[transition-state theory on r2SCAN-D4//PBE0-D3(BJ)] gas-phase reaction AsH2(OiPr) → AsH3 + Me2CO (remark: not checked against measurements): log10 k∞ (s⁻¹) at 200 °C = -15.0, log10 k∞ (s⁻¹) at 300 °C = -10.1, log10 k∞ (s⁻¹) at 400 °C = -6.6
[scalar-relativistic Hartree-Fock] an isolated pair of neutral In and Cs atoms, lowest electronic state found, relative to the separate atoms (remark: not checked against measurements): V(r = 0.35 Å) = 9720.3 eV, V(r = 0.4 Å) = 6811.0 eV, V(r = 0.45 Å) = 4927.2 eV, V(r = 0.5 Å) = 3646.4 eV, V(r = 0.6 Å) = 2058.6 eV, V(r = 0.7 Å) = 1221.0 eV
[PBEsol ΔSCF on r2SCAN+rVV10 geometries] clean GaN(10-10) slab, C atom (bonded to 2 H, O and C) of intact adsorbed EtOH, at a coverage of 1.01/nm² (remark: not checked against measurements; at best metastable, as a reacted form is lower): core-level C 1s binding-energy shift (relative to C bonded to 2 H, O and C in gaseous EtOH) = -0.80 eV
[harmonic transition-state theory on RPBE//rev-vdW-DF2] the reaction Ru(Me-amd)* → Ru(CH3NC(CH3)NCH2)* + H* on Ru(0001), Me-amd: N,N'-dimethylacetamidinate: log10 of the forward rate constant in s⁻¹ at 200 °C = 7.0, log10 of the forward rate constant in s⁻¹ at 300 °C = 7.9, log10 of the forward rate constant in s⁻¹ at 400 °C = 8.6, log10 of the reverse reaction rate per site in s⁻¹ at unit coverages and 300 °C = 1.4
[r2SCAN] Si-I, Al substitutional complexed with a B substitutional, charge -1, C3v symmetry, atom: the defect's B, with 3 Si and 1 Al as neighbours (remark: a nearby empty level may soften the modes too much): highest single-atom vibrational wavenumber with all other atoms frozen = 593 cm⁻¹, Einstein wavenumber along the intermediate principal axis (all other atoms fixed) = 580 cm⁻¹, Einstein-oscillator wavenumber ν̃_E for one atom vibrating along its axis of smallest force constant in an otherwise rigid lattice = 446 cm⁻¹
[transition-state theory on r2SCAN-D4//ωB97M-V] gas-phase reaction Y(iPr-fmd)3 + H2O → Y(OH)(iPr-fmd)2 + HiPr-fmd, iPr-fmd: N,N'-diisopropylformamidinato (remark: not checked against measurements; the saddle lies below the separated products; the reactants first form a complex; the barrier from the reactants' complex may be much higher; at the collision or kT/h limit): log10 of the effective first-order rate constant in s⁻¹ for 100 Pa of coreactant at 200 °C = 7.0, log10 of the effective first-order rate constant in s⁻¹ for 100 Pa of coreactant at 300 °C = 6.9
[r2SCAN] diamond-cubic Ge, Sn substitutional complexed with interstitial H, net spin moment: 1 μB for charge 0, 0 μB for charge -1 (remark: one charge is never the lowest (negative U); such energies were too low in their lab check): vertical optical emission energy, conduction band to defect, charge 0 before capture = 0.25 eV, vertical defect-to-conduction-band transition energy, initial charge -1 = 0.40 eV, vertical photoionisation energy for hole release from charge state 0 = 0.19 eV
[r2SCAN+rVV10] bare (010) surface of NiSi (space group Pnma, b < a and b < c), C atom (bonded to 3 H and N; one of 4 alike) of intact adsorbed SiH2(NMe2)2, at a coverage of 0.89/nm² (remark: the thin slab distorts; the surface is metastable, as it has a lower form): shortest C–H bond length = 1.09 Å, length of the longest carbon–hydrogen bond = 1.10 Å, d_C-N = 1.45 Å, z − z(top heavy atom of the adsorbate-free surface) = 4.2 Å
[r2SCAN + T-matrix] alpha-Al2O3 (R-3c), Sr-for-Al substitution, net charge -1, off-centre Sr in the optimised geometry (remark: not checked against measurements; the defect's scattering is probably a little low; a weak resonance can come from the cell's size): phonon frequency at the scattering resonance = 3.7 THz
[r2SCAN+rVV10] unsupported 8-cation-layer Hf0.5Zr0.5O2 (-111) slab cleaved from the monoclinic P21/c phase, Hf/Zr alternating plane by plane, after adsorption of 4 H2O per side per 44 Å² cell (remark: not checked against measurements; some molecules are loosely bound and turn easily; sensitive to the arrangement of H): mean bond distance of OH bridging 2 cations on the side with the lower vacuum level = 2.17 Å, average Bader charge of OH bonded to 2 cations on the surface with the lower vacuum level = -0.69 e, mean Bader charge of H2O bound to no cations (at the face with the lower vacuum level) = -0.01 e, average bond length d of H2O with 1 cation neighbor on the lower-vacuum-level side = 2.33 Å, mean Bader charge on H2O coordinated to 1 cation on the lower-vacuum-level side = 0.01 e
[DD-RSH-CAM] zinc-blende AlP (F-43m), Ge on P's site (remark: this method missed its lab check on levels): full width at half maximum of the emission band at 300 K for electron capture at charge 0 = 0.38 eV
[rev-vdW-DF2//r2SCAN+rVV10] bare W(110), WCl5 adsorbed on a full inhibitor layer of (dimethylamino)trimethylsilane (bound by SiMe3(NMe2) → SiC5H14N* + ½ H2; 2.0 per nm²), less one molecule per cell,, 1.48 nm² cell (remark: not checked against measurements): molecular adsorption energy, E(surface + molecule) − E(surface) − E(molecule) = -6.24 eV
[r2SCAN-D4//ωB97X-D3(BJ)] electron-induced heterolytic cleavage TeOF4 → TeOF3⁺ + F⁻ in the gas phase (remark: not checked against measurements; a ground state's spin is unsure): thermochemical threshold at 0 K = 11.00 eV
[PW6B95-D3(BJ)//ωB97X-D3(BJ)] gas-phase ligand exchange Ru(dmpd)2 + Al(CH3)3 → Ru(dmpd)(CH3) + Al(dmpd)(CH3)2, dmpd: 2,4-dimethylpentadienyl (remark: not checked against measurements): 298 K enthalpy of the transition structure for elementary step 1 of 2 on the singlet PES relative to infinitely separated reactants = 45.2 kJ mol⁻¹
[B3LYP-D4/C-PCM] transition state 2 of the Si(NHSiH3)3-NH2 + NH2O⁻ reaction in water (Si-N cleavage, silicon nitride cluster model), 3 further explicit waters, etchant at 1 mol/L, associative path; at this point: H transfer: r(Si–N_leaving) = 1.913 Å, magnitude of the imaginary frequency ν‡ = 1049 cm⁻¹
[LAK + Boltzmann transport with a constant relaxation time] tetragonal Ge2 Lu1 Ni2 (I4/mmm), r²SCAN geometry (remark: the same calculation in r2SCAN missed its lab check on Hall coefficients for a constant mean free path; the mean Hall coefficient's sign depends on the scattering that is assumed): ordinary Hall coefficient R0 at 295 K in a weak field parallel to a (negative for electron-like carriers) = 1.73 ×10⁻¹⁰ m³/C, low-field ordinary RH (295 K, H ∥ c) = -1.08 ×10⁻¹⁰ m³/C, ordinary Hall coefficient R0 in the weak-field limit at 295 K, averaged over directions (negative for electron-like carriers) = 0.793 ×10⁻¹⁰ m³/C
[r2SCAN+rVV10] hexagonal Mo1 S2 (P63/mmc), decohesion between adjacent (0001) planes, 2H structure (remark: this method missed its lab check; leaves out plastic flow and lattice trapping): Griffith fracture toughness K_Ic = 0.138 MPa m^0.5
[PBE0-D3(BJ)//ωB97X-D3(BJ)] gas-phase dissociative electron attachment e⁻ + SiH2(OEt)2 → SiH2(OEt) + OEt⁻ (remark: not checked against measurements): thermochemical threshold at 0 K = 3.24 eV
[r2SCAN+rVV10] Hf(OMe)4 adsorbed on bare α-MoO3(010), coverage 0.77 per nm², intact (remark: not checked against measurements; counts from the monomer, though the vapour can be largely dimers): E_slab+ads − E_slab − E_ads,free = -0.58 eV
[r2SCAN] wurtzite AlN (P63mc), interstitial O, most favourable atomic arrangement for each defect charge (remark: the same atoms are lower as another defect; not checked against measurements): (1+/0) thermodynamic transition level above the valence band edge = 0.54 eV, pressure coefficient of ε(+1/0) − EV = -9 meV/GPa, rate of change with pressure of EC − ET for the (+1/0) level = 51 meV/GPa
[PBEsol on HSE06 geometries] m-ZrO2, As-for-Zr substitution, charge 0, spin 1/2, about C1 symmetry, nucleus: Zr with 7 O at 2.04 to 2.27 Å, 3.68 Å from the atom with the most spin (remark: this charge is never the stable one; the isotropic part lacks core polarization): anisotropic component (A∥ − A_iso)/2 of the ⁹¹Zr hyperfine tensor = -1.81 MHz
[ωB97M-V//ωB97X-D3(BJ)] gaseous TiCl2Br⁻, anion of: bromodichlorotitanium: spin multiplicity of the ground state = 3
[r2SCAN+rVV10] α-cristobalite SiO2(101) slab terminated with F at an areal density of 4.9 nm⁻², etch step (*O)3SiF + CH3F(g) → (*O)2SiF2 + *OCH3 (CH3F breaking the Si-O back bond), 1.63 nm² slab model (remark: charges from the smooth valence density): Bader charge of the reacting Si atom at the transition state = 3.28 e, Bader charge of the reacting O atom at the transition state = -1.50 e, Bader charge of the reacting C atom at the transition state = 0.07 e, Bader charge of the reacting F atom at the transition state = -0.75 e
[r2SCAN-D4//ωB97X-D3(BJ)] gas-phase diatomic BI dissociating to B + I (remark: not checked against measurements): D_0 = 3.48 eV
[r2SCAN] TiSi2 (Fddd), free-standing 0.95 nm diameter [100] nanowire, with a the shortest axis and c the longest, 24 atoms per repeat, as Ti8Si16, 300 K, current along the wire, by projection on atomic spheres (remark: partly reconstructed from the ideal cut; magnetic here, unlike the bulk, perhaps spuriously; functionals differ widely on its moments; its moments gain little, and may vanish with more k-points): relative contribution of under-coordinated atoms to the ballistic conductance = 91.0 %
[B3LYP-D4/C-PCM] first transition state in the aqueous cleavage of the Si-O bond of Si(OSi(OH)3)F2-OSi(OH)3 (a cluster model of SiO2) by water, 3 further explicit waters, in pure water, associative path; at this point: Si-O forms: r(Si–O_leaving) = 1.612 Å, magnitude of the imaginary frequency ν‡ = 174 cm⁻¹, Si···O distance for the bond being formed = 2.273 Å, forming bond–leaving group bond angle = 86 °
[ωB97M-V/SMD//B3LYP-D4] third transition state in the aqueous cleavage of the Si-O bond of Si(OH)3-OB(OH)2 (a cluster model of borosilicate glass) by water (helped by H3PO4), 3 further explicit waters, etchant at 1 mol/L, associative path; at this point: Si-O breaks and H transfer: Wiberg bond index of the Si–O bond to the leaving group = 0.38, net atomic charge of the silicon centre from intrinsic atomic orbitals = 1.88 e, net atomic charge of the leaving O from IAO population analysis = -0.76 e
[RPBE//rev-vdW-DF2] RuCl2(CO)3(ad) + Al(CH3CH(CH2)CH3)2(ad) → RuCl(CO)3(ad) + Al(CH3CH(CH2)CH3)2Cl(ad) on RuAl(100) (Al-terminated) (remark: this method puts whole depositions too far uphill): reaction energy with each species adsorbed separately = -0.80 eV
[ωB97M-V/SMD//B3LYP-D4 with no outer waters] aqueous [Cu(CH2N5)(H2O)5]⁺, octahedral, doublet, ligand bound by 1 ring N; ligand, in any protonation state: 5-aminotetrazolate: WBI(Cu–N_ring) = 0.28, Cu–Ow Wiberg bond index (min) = 0.06, highest WBI among the Cu–H2O bonds = 0.17
[rev-vdW-DF2] clean Si0.25Ge0.75(001)-2×1, band of the Si-H stretch of SiH3 bonded to Si (the lower in wavenumber of 2 such; one mode per cell) at the reacting site after the step Si2H6(g) → Si2H5* + H* (at the two atoms of one dimer (bare Si and bare Si)), 2.5 nm² cell (remark: the product may have lower forms): harmonic normal-mode frequency = 1919 cm⁻¹
[optB88-vdW//rev-vdW-DF2] the reaction CH2C(O)CHC(C)O* + O* → CHC(O)CHC(C)O* + OH* on Rh(211) (remark: the same calculation in rev-vdW-DF2 missed its lab check): activation energy relative to the separately adsorbed reactants = 1.83 eV
[DD-PBE0] O-site vacancy in amorphous quaternary In–Ga–Zn–O, In:Ga:Zn = 2:1:1, structure 5, 171 atoms per cell, EF = EC, μ = ½E(O2) (remark: a learned potential made the glass; not checked against measurements; corrected for the glass's own relaxation): ΔEf of the most stable configuration among the sites, q = +2 = 2.89 eV